{"compound": "Bi14O24S", "space_group": "Cm", "system": "Mn dopant on a Bi site", "method": "r2SCAN, against HSE06's band edges", "donor level below the CBM [eV]": 2.06, "acceptor level above the VBM [eV]": 2.39, "deepest defect transition level, from the nearer of the VBM and CBM [eV]": 1.87}
{"compound": "Zn2TaN3", "space_group": "Cmc21", "system": "interstitial Co", "method": "r2SCAN, against HSE06's band edges", "donor level below the CBM [eV]": 1.26, "acceptor level above the VBM [eV]": 3.10, "deepest defect transition level, from the nearer of the VBM and CBM [eV]": 1.26}
{"compound": "Se2TeZn3", "space_group": "Cc", "system": "interstitial C", "method": "r2SCAN+rVV10, against HSE06's band edges", "donor level below the CBM [eV]": 1.71, "acceptor level above the VBM [eV]": 1.69, "deepest defect transition level, from the nearer of the VBM and CBM [eV]": 0.58}
{"compound": "CdZnSn2Sb4", "space_group": "I-4", "system": "interstitial Cl", "method": "r2SCAN+rVV10, against HSE06's band edges", "donor level below the CBM [eV]": 0.06, "acceptor level above the VBM [eV]": 0.29, "deepest defect transition level, from the nearer of the VBM and CBM [eV]": 0.06}
{"compound": "O16P3VZn6", "space_group": "P1", "system": "Mo dopant on a vanadium site", "method": "r2SCAN, against HSE06's band edges", "donor level below the CBM [eV]": 1.27, "acceptor level above the VBM [eV]": 4.96, "deepest defect transition level, from the nearer of the VBM and CBM [eV]": 1.27, "defect luminescence band maximum [eV]": 2.67, "defect capture barrier E_b (classical) [eV]": 1.43}
{"compound": "CaTi2O5", "space_group": "Pmmn", "system": "Zn on Ti's site", "method": "r2SCAN, against HSE06's band edges", "donor level below the CBM [eV]": 3.82, "acceptor level above the VBM [eV]": 2.02, "deepest defect transition level, from the nearer of the VBM and CBM [eV]": 2.07}
{"compound": "Wadsley–Roth Nb9O25V", "system": "Sb dopant on a vanadium site", "method": "r2SCAN, against HSE06's band edges", "donor level below the CBM [eV]": 2.25, "deepest defect transition level, from the nearer of the VBM and CBM [eV]": 1.26}
{"compound": "Cu2HgSSiTe3", "space_group": "Cm", "system": "interstitial P", "method": "r2SCAN+rVV10, against HSE06's band edges", "donor level below the CBM [eV]": 0.25, "deepest defect transition level, from the nearer of the VBM and CBM [eV]": 0.25}
{"compound": "Hf3O8Sr2", "space_group": "C2/m", "system": "interstitial As", "method": "r2SCAN, against HSE06's band edges", "donor level below the CBM [eV]": 2.31, "acceptor level above the VBM [eV]": 3.64, "deepest defect transition level, from the nearer of the VBM and CBM [eV]": 2.85}
{"compound": "Ag2GeMgO4", "space_group": "I-4", "system": "interstitial Li", "method": "a hydrogen-like model (on r2SCAN's band mass)", "remark": "a hydrogen-like estimate", "donor level below the CBM [eV]": 0.05, "deepest defect transition level, from the nearer of the VBM and CBM [eV]": 0.05}
{"compound": "Ge2O6Sn", "space_group": "C2/c", "system": "interstitial Br", "method": "r2SCAN, against HSE06's band edges", "donor level below the CBM [eV]": 1.48, "acceptor level above the VBM [eV]": 2.74, "deepest defect transition level, from the nearer of the VBM and CBM [eV]": 1.48}
{"compound": "KP3Si2", "space_group": "C2/c", "system": "Sb dopant on a Si site", "method": "r2SCAN, against HSE06's band edges", "donor level below the CBM [eV]": 0.27, "deepest defect transition level, from the nearer of the VBM and CBM [eV]": 0.27}
{"compound": "Cu3Sb4Sm3", "space_group": "I-43d", "system": "Cu self-interstitial", "method": "a hydrogen-like model (on r2SCAN's band mass)", "remark": "a hydrogen-like estimate; 4f levels left out", "donor level below the CBM [eV]": 0.00, "deepest defect transition level, from the nearer of the VBM and CBM [eV]": 0.00}
{"compound": "Cu10Hg3Zn2Sn5S20", "space_group": "C2", "system": "interstitial C", "method": "r2SCAN, against HSE06's band edges", "donor level below the CBM [eV]": 0.85, "deepest defect transition level, from the nearer of the VBM and CBM [eV]": 0.01}
{"compound": "Ca6Ge2O", "space_group": "P21/c", "system": "interstitial Cu", "method": "r2SCAN, against HSE06's band edges", "donor level below the CBM [eV]": 0.22, "acceptor level above the VBM [eV]": 0.67, "deepest defect transition level, from the nearer of the VBM and CBM [eV]": 0.22}
{"compound": "Ba2HfO4", "space_group": "I4/mmm", "system": "O vacancy", "method": "r2SCAN+rVV10, against HSE06's band edges", "donor level below the CBM [eV]": 0.73, "deepest defect transition level, from the nearer of the VBM and CBM [eV]": 2.10}
{"compound": "orthorhombic Al2Mo3O12", "system": "vanadium dopant on an Al site", "method": "r2SCAN, against HSE06's band edges", "donor level below the CBM [eV]": 2.74, "acceptor level above the VBM [eV]": 3.98, "deepest defect transition level, from the nearer of the VBM and CBM [eV]": 2.54}
{"compound": "Ca2Ge7O16", "space_group": "P-4b2", "system": "interstitial Si", "method": "r2SCAN, against HSE06's band edges", "donor level below the CBM [eV]": 1.93, "deepest defect transition level, from the nearer of the VBM and CBM [eV]": 1.93}
{"compound": "Mg3O8V2", "space_group": "Cmce", "system": "Cr dopant on a vanadium site", "method": "r2SCAN, against HSE06's band edges", "donor level below the CBM [eV]": 2.39, "acceptor level above the VBM [eV]": 3.45, "deepest defect transition level, from the nearer of the VBM and CBM [eV]": 2.39, "defect luminescence band maximum [eV]": 1.53, "defect capture barrier E_b (classical) [eV]": 0.57}
{"compound": "N2OSi2", "space_group": "Cmc21", "system": "interstitial Ag", "method": "r2SCAN, against HSE06's band edges", "donor level below the CBM [eV]": 1.66, "acceptor level above the VBM [eV]": 4.95, "deepest defect transition level, from the nearer of the VBM and CBM [eV]": 1.66}
{"compound": "epsilon-O5PV", "space_group": "Cc", "system": "Zr dopant on a vanadium site", "method": "r2SCAN, against HSE06's band edges", "donor level below the CBM [eV]": 2.47}
{"compound": "α-N4Si3", "space_group": "P31c", "system": "C dopant on a N site", "method": "r2SCAN, against HSE06's band edges", "donor level below the CBM [eV]": 4.85, "deepest defect transition level, from the nearer of the VBM and CBM [eV]": 2.72, "acceptor level above the VBM [eV]": 2.72, "defect capture barrier E_b (classical) [eV]": 2.04, "photon energy at the acceptor emission maximum [eV]": 2.59}
{"compound": "Sr2Bi2Se5", "space_group": "P-3m1", "system": "interstitial Cl", "method": "r2SCAN+rVV10, against HSE06's band edges", "donor level below the CBM [eV]": 0.52, "acceptor level above the VBM [eV]": 0.72, "deepest defect transition level, from the nearer of the VBM and CBM [eV]": 0.52}
{"compound": "Cd8SeTe7", "space_group": "F-43m", "system": "interstitial Br", "method": "r2SCAN+rVV10, against HSE06's band edges", "donor level below the CBM [eV]": 0.58, "acceptor level above the VBM [eV]": 0.82, "deepest defect transition level, from the nearer of the VBM and CBM [eV]": 0.58}